First-principles data

## Ta4ZnSnC2 (P-6m2)
vdW-DF results
remark: doubtful: it includes the strain energy of another functional's geometry
formation energy from the elements: -0.34 eV/atom

## LiMgPtAs (No. 216)
RPA@r²SCAN results
formation energy from the elements: -0.61 eV/atom

## ScTi₂VO₆ (No. 146), ordered R3 structure with 62% unlike-atom pairs
PBEsol results
remark: doubtful
formation energy from the elements: -3.00 eV/atom

## ScSe4 (P4/mcc)
HSE06 results
remark: doubtful: it includes the strain energy of another functional's geometry
formation energy from the elements: -0.82 eV/atom

## CoNi₄Ru₂Ge₄ (No. 156)
RPA@PBEsol results
remark: doubtful: it includes the strain energy of another functional's geometry
formation energy from the elements: -0.11 eV/atom

## InNi₈CuSn₂ (No. 156)
mBEEF results
remark: doubtful: it includes the strain energy of another functional's geometry
formation energy from the elements: -0.08 eV/atom

## As2S2Se (R-3m)
LDA results
remark: doubtful: it includes the strain energy of another functional's geometry
formation energy from the elements: -0.18 eV/atom

## DyNiAl₂ (No. 63)
MACE-MPA-0 (machine-learned potential) results
formation energy from the elements: -0.64 eV/atom

## Sr₂CaBi₂ (No. 36)
PBEsol results
formation energy from the elements: -0.91 eV/atom

## Sr2CaIrS6 (P21/c)
r²SCAN results
formation energy from the elements: -1.43 eV/atom

## Ca₂Ni₃CuGaSi (No. 156)
SOGGA results
formation energy from the elements: -0.40 eV/atom

## Nb₄GeC₃ (No. 194)
r²SCAN results
formation energy from the elements: -0.67 eV/atom

## Ti₂WMoC₄ (No. 12)
r²SCAN+D3(BJ) results
formation energy from the elements: -0.59 eV/atom

## Ta7Ag6 (R-3m)
PBEsol results
formation energy from the elements: 0.39 eV/atom

## antimony trioxide (Sb₂O₃) (No. 59)
optB88-vdW results
formation energy from the elements: -1.27 eV/atom
measured: Sb2O3 (phase not stated): formation enthalpy = -164.9 kcal/mol, or -1.43 eV/atom (298 K)

## CrTi₂SiC₄ (No. 156)
PBEsol results
formation energy from the elements: 0.05 eV/atom

## W4Se5O3 (Cm)
LDA results
remark: doubtful: it includes the strain energy of another functional's geometry
formation energy from the elements: -1.15 eV/atom

## RuCo₂Pt₄Ni (No. 10)
PET-OMat-S (machine-learned potential) results
formation energy from the elements: -0.04 eV/atom

## MnFe₅Ni₂ (No. 139)
PBEsol results
formation energy from the elements: 0.10 eV/atom

## HfNb3Pt4Si4 (Pm)
MS0 results
remark: doubtful: it includes the strain energy of another functional's geometry
formation energy from the elements: -0.88 eV/atom

## PtPd₂NiGe₄ (No. 6)
PBEsol results
formation energy from the elements: -0.47 eV/atom

## Ag4Tl4S6TeSe (P1)
HSE06 results
remark: doubtful: it includes the strain energy of another functional's geometry
formation energy from the elements: -0.20 eV/atom

## SrMg₅Ga₂ (No. 71)
r²SCAN results
formation energy from the elements: -0.25 eV/atom

## Hf₄TiS₄Se₆ (No. 156)
vdW-DF3-opt1 results
formation energy from the elements: -1.48 eV/atom

## monoclinic NbTe2 (C2/m)
rev-vdW-DF2 results
formation energy from the elements: -0.47 eV/atom

## Ni2Pd5 (C2/m)
MACE-MPA-0 (machine-learned potential) results
formation energy from the elements: 0.03 eV/atom

## SnMoSe₄ (No. 12)
rVV10 results
formation energy from the elements: -0.29 eV/atom

## Ti₂Si (No. 140)
SCAN results
remark: doubtful: it includes the strain energy of another functional's geometry
formation energy from the elements: -0.71 eV/atom

## BaPdAuGa (No. 160)
HSE06 results
formation energy from the elements: -0.70 eV/atom

## rocksaline MgWN₂
HSE06 results
formation energy from the elements: -0.95 eV/atom

## Nb4Sn4BiSb3 (I4mm)
PBEsol results
formation energy from the elements: -0.15 eV/atom

## Hg₂Be₂S₃Te (No. 99)
r²SCAN results
formation energy from the elements: -0.23 eV/atom